Computed values

According to PET-OMat-S (machine-learned potential), Ta2Mn2NbNi in C2/m has an excess enthalpy over a mechanical mixture of R3̄m Ta₂Nb₃Ni and R3̄m Ta₂Mn₃Ni of 23.05 meV atom⁻¹.